compound & case & method & remark & per-cell infrared absorption intensity for light polarized normal to the surface [km/mol] \\
\hline
pristine Si(001)(2×1) & band of the wag of GeH2 bonded to Ge (one mode per cell) at the reacting site after the step Ge2H6(g) → Ge2H5* + H* (at neighbouring atoms of two dimers in one row (bare Si and bare Si)), supercell cross-section 2.4 nm² & r²SCAN+rVV10 & not checked against measurements; this method's intensities are noisy on Si and Ge, and weak ones by twofold or more; the product may have lower forms & 22 \\